Calculated properties

r2SCANh predicts that Ag15CuNbP15N32 in P1 has a heat of formation of -0.2 eV atom⁻¹.